Calculated properties

- Fe4STe3 in P4mm, +4.5% biaxial strain in the (001) plane, other dimensions held: PBEsol+DMFT highest long-lived on-site d-electron moment in the paramagnetic (PM) phase 1.935 μB, maximum equal-time d-shell moment 2.428 μB, mass enhancement m*/m 4.039
- Cr1 Mn5 Ti6 in Cmmm, no. 65: PBEsol+DMFT highest long-lived on-site d-electron moment in the paramagnetic (PM) phase 1.313 μB, maximum equal-time d-shell moment 2.359 μB, mass enhancement m*/m 1.892